DFT results

Calculations on the (010) surface of Sr3P14 in P21/c (ending in half a plane of SrP2 over P, from the bulk band edges) with hybrid DFT (HSE06) yield a conduction band minimum below the vacuum level of 2.17 eV.
With r²SCAN+rVV10, we obtain for a neutral germanium monovacancy (V_Ge) in GeAs4Te7 in P-3m1 (in the germanium-rich limit) an unrelaxed formation energy E_f of 0.41 eV and a net magnetic moment change Δμ of 0.0 Bohr magnetons.
Calculations on lanthanum on the calcium site (La_Ca) in Ca2Al2Sn2O9 in Pbcn with hybrid DFT (HSE06) (remark: further charges may be stable) yield a (+/0) level relative to the valence band maximum of 4.78 eV and a (+/0) level's depth below the conduction band minimum of 0.06 eV.
With DFT (r2SCAN), we obtain for a (1 1 1)-oriented surface of half-Heusler TbNiSb (Sb termination above Ni, from the bulk band edges) (remark: 4f levels left out) a conduction band minimum below the vacuum level of 4.68 eV.
With DFT (r2SCAN), we obtain for the (100) surface of ZrTiNi2Cu2Al2 in P-4m2 (ending in ZrNiCuAl over TiNiCuAl) a work function of 3.89 eV.
Calculations on a (1 1 0)-oriented surface of ZnIr2S4 in Fd-3m (ZnIrS2 termination above S, from the bulk band edges) with hybrid DFT (HSE06) yield a valence band maximum below the vacuum level of 5.95 eV.
With DFT (r2SCAN), we obtain for Mg on Zr's site next to a vacancy of O in monoclinic ZrO2 in P21/c (remark: the host may rearrange around Mg_Zr–v_O(+2)) a metastable (2+/+) level relative to the valence band maximum of 0.44 eV.
Calculations on a dilute Si solute in Ta4AlC3 in P63/mmc with DFT (r2SCAN) (remark: it replaces Al) yield a dissolution energy at saturation of 0.74 eV and a misfit volume ΔV of -2.7 Å³ per solute atom.